Calculated properties

ωB97X-D3(BJ) gives the gas-phase ligand exchange Al(CH3CH(CH3)O)(CH3)2 + GeH4 → AlH(CH3)2 + GeH3OCH(CH3)2 a Al-H distance (new bond in the first product) of 1.59 Å, a Al-H Mayer bond order (new bond in the first product) of 0.94, a Hirshfeld charge on the Al in the first product of 0.55 e, a Ge-O distance (new bond in the second product) of 1.78 Å, a Ge-O Mayer bond order (new bond in the second product) of 0.99 and a Hirshfeld charge on the Ge in the second product of 0.37 e.

ωB97X-D3(BJ) gives the TS of the ligand exchange GeH<sub>3</sub>CH<sub>3</sub>(g) + Al(CH<sub>3</sub>)<sub>3</sub>(g) → GeH<sub>2</sub>(CH<sub>3</sub>)<sub>2</sub>(g) + AlH(CH<sub>3</sub>)<sub>2</sub>(g) (singlet path) a Al-H distance (forming bond) of 1.66 Å and a Al-H Mayer bond order (forming bond) of 0.49.